Simulation summary

| Formula | Space group | Case | Method | Remark | Result |
|---|---|---|---|---|---|
| BaAuSn | Imm2 | - | r2SCAN+D3(BJ) | - | near-Fermi-level density of states (DOS, window half-width ≈ 0.4 eV) 0.352 states/eV per atom |
| digallium pentatelluride | I4/m, No. 87 | - | GGA-PBEsol | - | B0 23 GPa |
| Zr3SnO8 | Immm, No. 71 | - | rigid-ion Morse (force field) | - | average volume per atom 12.6 Å³/atom |
| Ag3TeSe4 | Pmn2_1, No. 31 | - | GGA-PBEsol | - | lowest zone-centre optic mode frequency (negative when imaginary) 18.92 1/cm |
| Ga5AlN3As3 | P31m | (10-10) surface, 10.7 Å film | vdW-DF-cx | - | VBM depth below vacuum 4.48 eV |
| ordered Hf0.5Ti0.5Zn | P4/mmm, No. 123 | W-on-Ti substitution (W_Ti), 1 out of 8 | LDA | doubtful: it includes the strain energy of another functional's geometry | substitutional energy 1.74 eV |
| La2TiZnBiAsO2 | I2_12_12_1, No. 24 | - | PBEsol+DMFT | - | largest persistent d-electron local moment in the paramagnet 0.547 μ_B; maximum equal-time d-shell moment 1.736 μ_B; quasiparticle mass enhancement 1.357 |
| LaYBi | P4/nmm, No. 129 | neutral Y vacancy defect (Vac_Y), 24 atoms/cell | vdW-DF3-opt1 | - | near-Fermi-level density of states (DOS, window half-width ≈ 0.4 eV) 1.165 states/eV per atom |
| Cu2HfS3 | P2_1/m, No. 11 | (010) slab, 5.5 Å thick layer | HISS | - | electron affinity 4.61 eV |
| Mg2ZnO3 | Cmc2_1, No. 36 | (100) slab, 9.8 Å thick layer | GGA-PBEsol | - | electron affinity 2.99 eV |
| MgAgCl3 | P-31m, No. 162 | - | PET-OMat-S (machine-learned potential) | - | lowest zone-centre optic mode frequency (negative when imaginary) 44.65 1/cm |
| LiH2N | C2/c, No. 15 | 2D sheet, thickness 1 layer | r2SCAN+D3(BJ) | - | computed smallest direct gap 3.503 eV |